DFT results

According to r2SCAN with HSE06 band edges, N substituting for O in NaPrO2 (space group #141) (remark: further charges may be stable) has an unpaired electron count at charge +3 of 2, an unpaired electron count at charge +2 of 1, an unpaired electron count at charge 0 of 1 and an unpaired electron count at charge -1 of 0.00.
At the r2SCAN with HSE06 band edges level, Li substituting for Be in Ag2BeSiS4 (space group #82) shows an unpaired electron count at charge 0 of 1 and an unpaired electron count at charge -1 of 0.00.
According to r2SCAN with HSE06 band edges, a F vacancy defect in Zr(PO4)F (space group #15) (remark: further charges may be stable) has an unpaired electron count at charge +1 of 0.00, an unpaired electron count at charge 0 of 1 and an unpaired electron count at charge -1 of 0.00.
At the r2SCAN with HSE06 band edges level, Co substituting for Mg in ordered Mg0.125Zn0.875O (space group #8) shows an unpaired electron count at charge +2 of 5, an unpaired electron count at charge +1 of 4 and an unpaired electron count at charge 0 of 3.
According to r2SCAN with HSE06 band edges, Mg substituting for Al in LaAlO3 (space group #63) (Wyck. 4c, x/a = 0, y/b = 0.41, z/c = 0.25) (remark: further charges may be stable) has an unpaired electron count at charge 0 of 1 and an unpaired electron count at charge -1 of 0.00.
At the r2SCAN with HSE06 band edges level, a Si vacancy defect in sinoite (Si2ON2) (remark: further charges may be stable) shows an unpaired electron count at charge +1 of 1, an unpaired electron count at charge 0 of 0.00, an unpaired electron count at charge -2 of 0.00, an unpaired electron count at charge -3 of 1 and an unpaired electron count at charge -4 of 0.00.
At the r2SCAN with HSE06 band edges level, interstitial O in fergusonite LuNbO4 shows an unpaired electron count at charge +2 of 0.00, an unpaired electron count at charge +1 of 1, an unpaired electron count at charge 0 of 0.00, an unpaired electron count at charge -1 of 1 and an unpaired electron count at charge -2 of 0.00.
At the r2SCAN with HSE06 band edges level, an Al vacancy defect in ordered Ga0.25Al0.75N (space group #215) shows an unpaired electron count at charge -2 of 1 and an unpaired electron count at charge -3 of 0.00.